When FeSi-type MnSi is calculated with PBE, the magnetic moment per atom is 0.49 Bohr magnetons per atom. Experimentally, it has a saturation moment per atom of 0.2 μB (B20, spontaneous moment per Mn; helimagnetic in zero field).

When ordered In₀.₇₅Al₀.₂₅P (112̄0) in P3m1 (10.2 Å thick) is calculated with PBEsol, the nearest-neighbor distance averaged over all atoms is 2.454 Å, the separation of the film's two opposite outermost atomic planes is 8.745 Å and the minimum nearest-neighbour distance is 2.307 Å.

When TiW₂ZrC₄ in C2/m is calculated with PBE, the cell length a is 10.43 Å, the b is 3.117 Å, the unit-cell edge length c is 5.467 Å, the crystallographic density D_x is 10.52 g/cm^3, the nearest-neighbor distance averaged over all atoms is 2.163 Å and the ∠(a, c) of the conventional cell is 99.76 degrees.

When Sc₂LiNaTe₄ in P4/mmm is calculated with PBE, the bulk modulus K is 46 GPa.

When the (11-20) surface of delafossite AgAlO2 in R-3m (7.3 Å film) is calculated with HSE06@PBE, the electron affinity is 3.63 eV.

When Sn₂TiHfS₈ in C2/m is calculated with MACE-MPA-0 (machine-learned potential), the polycrystalline transverse sound velocity is 2.365 km s⁻¹ and the Debye temperature from elastic constants is 275.9 K.

When neutral V_Sc (site 1 of 2) in GaInSc₂O₆ in R3 (40-site supercell) is calculated with PBEsol, the calculated largest eigenvalue gap in the neighborhood of the Fermi level is 3.454 eV and the calculated HOMO-LUMO energy gap ΔE_HL is 0.000 eV.

When InGaAl2Se2S4 in Pm is calculated with r²SCAN+D3(BJ) (remark: doubtful: it includes the strain energy of another functional's geometry), the ΔE_f is -0.93 eV per atom.

When FeB-type LaSi is calculated with PBE+D3(BJ), the electronic density of states near the Fermi level (within about 0.2 eV) is 0.876 states/eV per atom.

We ran rSCAN on Sr₃P₄ (010) in Fdd2 (8.6 Å thick) and found that its electron affinity is 2.08 eV.

We ran SevenNet-0+D3(BJ) (machine-learned potential) on SrTeO₃ in P2₁/m and found that its G_VRH is 20.47 GPa, its isotropic Young's modulus in the Voigt–Reuss–Hill (VRH) scheme is 53.19 GPa, its highest Gamma-point phonon wavenumber of the calculated cell is 713.9 cm⁻¹, its Poisson's ratio (Voigt–Reuss–Hill average) is 0.299, its polycrystalline longitudinal elastic wave velocity v_l is 3.656 km s⁻¹ and its polycrystalline transverse sound velocity is 1.956 km s⁻¹.

When Si_Ge in argutite (GeO₂) (sublattice concentration 1/8) is calculated with HSE06@PBE, the calculated largest eigenvalue gap in the neighborhood of the Fermi level is 3.785 eV and the calculated HOMO-LUMO energy gap ΔE_HL is 3.785 eV. Experimentally, undoped GeO2 (rutile, P42/mnm) has a band gap of 4.68 eV.